Simulation summary

PBEsol run on Ba2SrReO6 [C2/m], (010) surface, 11.9 Å film finished: DOS within ~0.2 eV of EF = 0.566 states/eV per atom
MS-B86bl run on Hf₅In [P4/mmm] finished: DOS within ~0.2 eV of EF = 1.153 states/eV per atom
r²SCAN run on MgSc2Ir [Fm-3m], (110) surface, 7.0 Å film finished: DOS within ~0.2 eV of EF = 0.966 states/eV per atom
PBEsol run on TiPt, (110) film, about 8 Å thick finished: DOS within ~0.2 eV of EF = 0.909 states/eV per atom
HSE06 run on Rh3CuZn2, (010) film, about 13 Å thick ({110} on the underlying cubic axes) finished: DOS within ~0.2 eV of EF = 0.564 states/eV per atom
r²SCAN run on Mg2Ga [P63/mmc], (10-11) surface, 10.6 Å film finished: DOS within ~0.2 eV of EF = 0.374 states/eV per atom
mBEEF run on Ta₂W [Cmcm] finished: DOS within ~0.2 eV of EF = 0.843 states/eV per atom
rVV10 run on 2H-VSe₂, sheet, 3 layers finished: DOS within ~0.2 eV of EF = 0.298 states/eV per atom, spin polarization near the Fermi level = -61.91 %, largest on-site spin moment = 0.961 μB, MAE per atom (> 0 for easy axis) = -0.155 meV per atom, MCA energy per film area (positive: easy axis, negative: easy plane) = -2.253 mJ/m², atomic orbital magnetic moment (most magnetic element) = -0.003 μB